First-principles data

| Formula | Case | Method | Remark | Bulk energy of the parent phase with respect to monoclinic P21/c bulk [meV per cation] |
|---|---|---|---|---|
| free-standing (112) slab of tetragonal (P42/nmc) HfO$_{2}$ with 8 cation layers | hkl in the 3.6 × 3.6 × 5.2 Å cell setting, 3 H$_{2}$O/36 Å² adsorbed on each face | PBEsol on r2SCAN+rVV10 geometries | not checked against measurements | 134.8 |